Calculated properties

We ran r2SCAN+U on Sr₂LaFe₃O₉ (space group P-3m1, no. 164) and found that its mean Bader basin volume (Sr) is 15.3 Å³, its mean Bader basin volume (La) is 17.3 Å³, its mean Bader basin volume (Fe) is 6.7 Å³ and its mean Bader basin volume (O) is 11.8 Å³.
We ran r2SCAN+rVV10 shifted to the HSE06 gap on Ba₃B₂S₆ (space group C2/c, no. 15) and found that its refractive index at 589 nm (at 40° from a) is 2.05, its refractive index at 589 nm (at 30° from c) is 2.22 and its refractive index at 589 nm (along b) is 2.22.
When Y₂Ir₂In (space group Immm, no. 71) is calculated with r2SCAN, the mean interband ε2 from 800 to 2500 nm is 27.
We ran r2SCAN on Nb₂Rh₃In₂ (space group R-3m, no. 166) and found that its magnetisation is 0.11 T and its spin polarisation at Fermi level is 46 %.
When Ti₂Co₂Au (space group P4/mbm, no. 127) is calculated with r2SCAN, the elastic constant (C11) is 275 GPa, the elastic constant (C12) is 146 GPa, the elastic constant (C13) is 105 GPa, the elastic constant (C33) is 224 GPa, the elastic constant (C44) is 75.5 GPa and the elastic constant (C66) is 95.2 GPa.
We ran r2SCAN on RbAgTcF₆ (space group P-31c, no. 163) and found that its site moments (Tc) is 1.73 μB and its site moments (F) is 0.07 μB.
We ran r2SCAN on Y2Cu3In (space group Fmmm) and found that its resistivity times mean free path along worst axis is 13.7 ×10⁻¹⁶ Ω m².
When V₃OF₁₁ (space group P1, no. 1) is calculated with r2SCAN+U+rVV10, the other spins edge below the valence band top is 0.22 eV and the other spins edge above the conduction band bottom is 0.09 eV.